Calculated properties

[DFT-PBEsol] rhombohedral Rb3YTeO6 [R-3c, #167]: ρ = 4.73 g/cm3, E_compound − E_competing phases = 19 meV/atom
[DFT-r2SCAN] LiAlSi2O3N2 [P63/mmc]: ρ = 3.22 g/cm3, E_compound − E_competing phases = 312 meV/atom, cohesive energy Ec = 5.66 eV atom⁻¹
[r²SCAN+rVV10] rhombohedral BaAuC6 [R3m, #160]: ρ = 5.85 g/cm3, E_compound − E_competing phases = 9 meV/atom, cohesive energy Ec = 6.75 eV atom⁻¹, DOS(EF) = 0.22 per eV per atom
[DFT-r2SCAN] tetragonal Co2AlP [P4/mmm, #123]: ρ = 5.45 g/cm3, E_compound − E_competing phases = 226 meV/atom, cohesive energy Ec = 4.41 eV atom⁻¹, DOS(EF) = 0.39 per eV per atom
[DFT-r2SCAN] fct CoPt: ρ = 15.79 g/cm3, E_compound − E_competing phases = 3 meV/atom, cohesive energy Ec = 5.34 eV atom⁻¹, DOS(EF) = 0.70 per eV per atom [observed: CoPt (phase not stated): density 15.74 g/cm³ (annealed, partially ordered)]
[DFT-r2SCAN] monoclinic WRu [C2/m, #12]: ρ = 15.97 g/cm3, cohesive energy Ec = 6.98 eV atom⁻¹, DOS(EF) = 0.732 per eV per atom
[DFT-r2SCAN] hexagonal TaP [P63/mmc, #194]: ρ = 11.22 g/cm3, E_compound − E_competing phases = 104 meV/atom, cohesive energy Ec = 6.59 eV atom⁻¹, DOS(EF) = 0.40 per eV per atom [observed: TaP (tetragonal, I41md): density 11.15 g/cm³]
[r²SCAN+D4] rhombohedral Y2Cu2O2(OH)SeS [R3m, #160]: ρ = 5.25 g/cm3, E_compound − E_competing phases = 38 meV/atom, DOS(EF) = 0.26 per eV per atom
[DFT-r2SCAN] orthorhombic ThHfN2Te [Pmmm, #47]: ρ = 9.11 g/cm3, E_compound − E_competing phases = 58 meV/atom, cohesive energy Ec = 6.64 eV atom⁻¹
[r²SCAN+rVV10] trigonal Mg20Sb13 [P-3, #147]: ρ = 4.04 g/cm3, E_compound − E_competing phases = 31 meV/atom, cohesive energy Ec = 2.66 eV atom⁻¹, DOS(EF) = 0.17 per eV per atom
[DFT-r2SCAN] rhombohedral Nd2ThPt2 [R-3, #148]: ρ = 11.39 g/cm3, E_compound − E_competing phases = 40 meV/atom, DOS(EF) = 0.90 per eV per atom
[DFT-r2SCAN] ScNi6Si4 [P-6m2]: ρ = 6.39 g/cm3, E_compound − E_competing phases = -19 meV/atom, cohesive energy Ec = 5.28 eV atom⁻¹, DOS(EF) = 0.47 per eV per atom
[DFT-r2SCAN] SrRh [Pm-3m]: ρ = 6.89 g/cm3, E_compound − E_competing phases = 238 meV/atom, cohesive energy Ec = 3.61 eV atom⁻¹, DOS(EF) = 0.64 per eV per atom
[r²SCAN+rVV10] rhombohedral Mg4TeSe3 [R-3m, #166]: ρ = 4.42 g/cm3, E_compound − E_competing phases = 34 meV/atom, cohesive energy Ec = 3.56 eV atom⁻¹
[DFT-r2SCAN] Sc5Ta3N10 [C2/m]: ρ = 6.92 g/cm3, E_compound − E_competing phases = 102 meV/atom, cohesive energy Ec = 6.78 eV atom⁻¹
[DFT-r2SCAN] hexagonal Zr7O2N6 [P63/mmc, #194]: ρ = 6.82 g/cm3, E_compound − E_competing phases = 63 meV/atom, cohesive energy Ec = 7.20 eV atom⁻¹, DOS(EF) = 0.06 per eV per atom